Calculated properties

compound & space group & case & theory & remark & result \\
\hline
zinc-blende ZnS & F-43m & Na migration by the interstitial mechanism, path: the lowest for long-range travel, charge +1 & r2SCAN & not checked against measurements & Em(ΔV/V0 = -1.5%, hydrostatic strain) 1.038 eV; Em(ΔV/V0 = +1.5%, hydrostatic strain) 0.919 eV; diffusion barrier with -2% equibiaxial strain applied in the (001) plane (most favourable orientation) 1.004 eV; diffusion barrier with +2% equibiaxial strain applied in the (001) plane (most favourable orientation) 0.863 eV; migration energy at -1% strain under uniaxial stress along [110], most favorable orientation 0.958 eV; migration energy at +1% strain under uniaxial stress along [110], most favorable orientation 0.909 eV \\
theta-aluminum oxide & #12 & interstitial S diffusion, path: the lowest for long-range travel along one line, charge 0 & r2SCAN & not checked against measurements & Em(ΔV/V0 = -1.5%, hydrostatic strain) 0.144 eV; Em(ΔV/V0 = +1.5%, hydrostatic strain) 0.055 eV; hopping barrier for (001) biaxial strain of +2% 0.204 eV; migration barrier Em, uniaxially stressed along [100] to -1% strain 0.079 eV; migration barrier Em, uniaxially stressed along [100] to +1% strain 0.120 eV \\
β-silicon carbide & - & interstitial Zr diffusion, path: the lowest for long-range travel, charge +2 & r2SCAN & a change of spin could lower the barrier; a rival form or path lies close; a doubtful electronic state; not checked against measurements & Em(ΔV/V0 = -1.5%, hydrostatic strain) 1.752 eV; Em(ΔV/V0 = +1.5%, hydrostatic strain) 1.631 eV; diffusion barrier with -2% equibiaxial strain applied in the (001) plane (most favourable orientation) 1.854 eV; diffusion barrier with +2% equibiaxial strain applied in the (001) plane (most favourable orientation) 1.737 eV; migration energy at -1% strain under uniaxial stress along [110], most favorable orientation 1.677 eV; migration energy at +1% strain under uniaxial stress along [110], most favorable orientation 1.695 eV \\
rutile GeO2 & P42/mnm & Hf migration by the vacancy mechanism, path: the lowest for long-range travel along one line, on Ge's site, paired with a vacancy of Ge, charge -4 & r2SCAN & a rival form or path lies close; not checked against measurements & Em(ΔV/V0 = -1.5%, hydrostatic strain) 3.339 eV; Em(ΔV/V0 = +1.5%, hydrostatic strain) 3.278 eV; hopping barrier for (001) biaxial strain of -2% 3.085 eV; hopping barrier for (001) biaxial strain of +2% 3.443 eV; migration energy at -1% strain under uniaxial stress along [100], most favorable orientation 3.240 eV; migration energy at +1% strain under uniaxial stress along [100], most favorable orientation 3.292 eV \\
bixbyite In2O3 & Ia-3 & Ni migration by the interstitial mechanism, path: the lowest for long-range travel, charge +2 & r2SCAN & the supercell may bias an open shell's anisotropy; not checked against measurements & Em(ΔV/V0 = -1.5%, hydrostatic strain) 1.343 eV; Em(ΔV/V0 = +1.5%, hydrostatic strain) 1.128 eV; diffusion barrier with -2% equibiaxial strain applied in the (001) plane (most favourable orientation) 1.289 eV; diffusion barrier with +2% equibiaxial strain applied in the (001) plane (most favourable orientation) 1.011 eV; migration energy at -1% strain under uniaxial stress along [110], most favorable orientation 1.214 eV; migration energy at +1% strain under uniaxial stress along [110], most favorable orientation 1.180 eV \\
Ta & Im-3m & In migration by the vacancy mechanism, path: the lowest for long-range travel, on Ta's site, paired with a vacancy of Ta & PBEsol & a rival form or path lies close; a doubtful electronic state; this method missed its lab check & Em(ΔV/V0 = -1.5%, hydrostatic strain) 0.954 eV; Em(ΔV/V0 = +1.5%, hydrostatic strain) 0.945 eV; diffusion barrier with -2% equibiaxial strain applied in the (110) plane (most favourable orientation) 0.876 eV; diffusion barrier with +2% equibiaxial strain applied in the (110) plane (most favourable orientation) 0.820 eV; migration energy at -1% strain under uniaxial stress along [100], most favorable orientation 0.941 eV; migration energy at +1% strain under uniaxial stress along [100], most favorable orientation 0.934 eV \\
cubic Y2O3 & Ia-3 & Sc migration by the vacancy mechanism, path: the lowest for long-range travel, on Y's site, paired with a vacancy of Y, charge -3 & r2SCAN & a rival form or path lies close; not checked against measurements & Em(ΔV/V0 = -1.5%, hydrostatic strain) 2.857 eV; Em(ΔV/V0 = +1.5%, hydrostatic strain) 2.571 eV; diffusion barrier with -2% equibiaxial strain applied in the (001) plane (most favourable orientation) 2.703 eV; diffusion barrier with +2% equibiaxial strain applied in the (001) plane (most favourable orientation) 2.358 eV; migration energy at -1% strain under uniaxial stress along [110], most favorable orientation 2.717 eV; migration energy at +1% strain under uniaxial stress along [110], most favorable orientation 2.673 eV \\
bcc niobium & - & diffusion of the Ti_Nb-V_Nb complex, path: the lowest for long-range travel & PBEsol & this method makes the host too soft in shear; a rival form or path lies close; an unconfirmed saddle; this method missed its lab check & Em(ΔV/V0 = -1.5%, hydrostatic strain) 0.478 eV; Em(ΔV/V0 = +1.5%, hydrostatic strain) 0.496 eV; diffusion barrier with -2% equibiaxial strain applied in the (110) plane (most favourable orientation) 0.413 eV; diffusion barrier with +2% equibiaxial strain applied in the (110) plane (most favourable orientation) 0.430 eV; migration energy at -1% strain under uniaxial stress along [100], most favorable orientation 0.474 eV; migration energy at +1% strain under uniaxial stress along [100], most favorable orientation 0.474 eV \\
boron nitride (BN) & #216 & interstitial Ag diffusion, path: the lowest for long-range travel, charge 0 & r2SCAN & not checked against measurements & Em(ΔV/V0 = -1.5%, hydrostatic strain) 2.957 eV; Em(ΔV/V0 = +1.5%, hydrostatic strain) 2.953 eV; diffusion barrier with -2% equibiaxial strain applied in the (001) plane (most favourable orientation) 3.413 eV; diffusion barrier with +2% equibiaxial strain applied in the (001) plane (most favourable orientation) 3.188 eV; migration energy at -1% strain under uniaxial stress along [110], most favorable orientation 2.873 eV; migration energy at +1% strain under uniaxial stress along [110], most favorable orientation 2.778 eV \\